DFT results

When LiSrMgGaSe4 (I-4, tetragonal) is calculated with r2SCAN meta-GGA, the enthalpy of formation is -1.45 eV/atom.

We ran r2SCAN meta-GGA on Rh2PtSn (R-3m, rhombohedral) and found that its G is 76 GPa and its Young modulus is 206 GPa.

When Hf2Ta4Rh7Sb7 (P1, triclinic) is calculated with r2SCAN meta-GGA, the volume per atom is 20.6 Å³/atom.

When Li2CuAl (F-43m, cubic) is calculated with r2SCAN meta-GGA, the volume per atom is 13.6 Å³/atom.